First-principles data

We ran r2SCAN+U on PrVO4 (I41/amd) (remark: 4f moments left out) and found that its net magnetic moment μ is 0.00 Bohr magnetons per atom.